Computed values

## C vacancy with added 3 H near the interface of SiO2 on the polar faces of 4H-SiC, in the 4H-SiC, 3.8 Å away from interface 1 with SiO2, Si face (0001)
HISS results
remark: one site in one model; not checked against measurements
energy of the passivation reaction with atoms taken from or returned to H2 molecules, for a Fermi level in the middle of the 4H-SiC band gap (negative when exothermic): -1.07 eV